Simulation summary

[PBE0-D3(BJ)/SMD//B3LYP-D4 with no outer waters] reaction of [Ru(H2O)6]³⁺ with NH2OH in water to yield [Ru(NH2OH)(H2O)5]³⁺ and H2O, ligand, in any protonation state: hydroxylamine (remark: the same calculation in ωB97M-V/SMD missed its lab check; the method's mean absolute error on like measurements is 8.8 log units): log10 of the association constant at 25 °C = 11.4